Calculated properties

Sm3BeCrS7 [P63] was studied in DFT-r2SCAN, where its square root of the per-axis mean-square displacement (MSD) of Sm at 298 K equals 0.089 Å, its square root of the per-axis mean-square displacement (MSD) of Be at 298 K equals 0.097 Å, its square root of the per-axis mean-square displacement (MSD) of Cr at 298 K equals 0.076 Å and its square root of the per-axis mean-square displacement (MSD) of S at 298 K equals 0.087 Å.
Zr3Ca5F22 [P21212] was studied in DFT-r2SCAN, where its square root of the per-axis mean-square displacement (MSD) of Ca at 298 K equals 0.091 Å, its square root of the per-axis mean-square displacement (MSD) of Zr at 298 K equals 0.067 Å and its square root of the per-axis mean-square displacement (MSD) of F at 298 K equals 0.107 Å.